Calculated properties

| crystal | space group | case | theory | remark | result | observed |
|---|---|---|---|---|---|---|
| orthorhombic CdAs (cadmium arsenide) | Pbca | (001) slab, 12.3 Å thick film | r2SCAN | doubtful: it includes the strain energy of another functional's geometry | γ_surf 0.45 J/m^2 | - |
| cubic La₃YAl₄O₁₂ (lanthanum yttrium aluminum oxide) | Im-3m | - | LDA | doubtful: it includes the strain energy of another functional's geometry | ΔHf -3.62 eV atom⁻¹ | - |
| ZrTi3Te4P2 | - | neutral Ti vacancy (site 3 of 3) in a sheet, 20-atom cell | LDA | - | work function Φ 5.16 eV | - |
| monoclinic CuAu₂ intermetallic | C2/c | (001) slab, 9.1 Å thick film | LDA | - | N(E) within ~0.2 eV of EF 0.273 states/eV per atom | - |
| willemite-II Si₃N₄ | - | - | r2SCAN+D3(BJ) | - | theoretical widest gap in the density of states around EF 4.719 eV; theoretical energy of the lowest unoccupied state relative to the highest occupied state 4.719 eV | Si3N4 (amorphous): band gap 5.0 eV (approximate value) |
| orthorhombic SiC | Imm2 | - | LDA | doubtful: the gap is so narrow that the bands may be inverted | orientationally averaged effective hole mass (harmonic average) 0.474 m₀ | SiC (6H, P63mc): hole mass 1 m_e |
| NbWS2Se2 | P-6m2 | neutral Nb-on-W antisite, 24-atom cell, from the pure elements | PET-MAD-S 1.6 (machine-learned potential) | doubtful: it includes the strain energy of another functional's geometry | energy of formation -1.26 eV | - |
| monoclinic KYAl₈ intermetallic | C2/m | - | PET-OMat-S (machine-learned potential) | - | bulk modulus B0 56 GPa | - |
| orthorhombic ordered Sn₀.₅Si₀.₂₅Ge₀.₂₅O₂ | Immm | - | PBE | - | orientationally averaged effective hole mass (harmonic average) 1.381 m₀ | - |
| CrTe (chromium telluride) | - | (10-10) surface slab, ca. 10 Å thick, outermost tellurium exchanged for selenium | PBEsol | - | mean nearest-neighbour distance 2.710 angstrom; z_max − z_min of the atomic positions 8.876 angstrom; distance from a substituted site to the nearest host atom in the film 2.648 angstrom | - |
| GeSi2C2Sn | P3m1 | (11-20) surface, 5.2 Å film | PET-MAD-S 1.6 (machine-learned potential) | - | γ_surf 1.12 J/m^2 | - |
| YCuAs2 | P4/nmm | Si substituting for As (4-fold site), 1 in 16 | r2SCAN | - | N(E) within ~0.4 eV of EF 0.277 states/eV per atom | - |